First-principles data

Calculations on an N atom (in a molecule with no bond to the surface; bonded to H and 2 C; accepting an H bond from O) of intact adsorbed HNEt2 on amorphous SiO2 with 4.1 OH groups/nm² (adsorbate coverage of 0.69 per nm²) with r2SCAN on r2SCAN+rVV10 geometries (remark: one small patch, and a learned potential made the glass; the surface is metastable, as it has a lower form; at best metastable, as a reacted form is lower) yield a Bader charge of N (ground state) of -1.16 e, a Bader charge of N (with the core hole, counting its charge) of -1.15 e and an adsorbate's gain of Bader electrons with the core hole (which overstates the charge transfer) of 0.13.